DFT results

CsMgAuSe2 (space group P2/c) / SevenNet-l3i5 (machine-learned potential) / B0 17 GPa
Cs2RbIrH6 (space group Fm-3m) / DFT-PBEsol / B0 24 GPa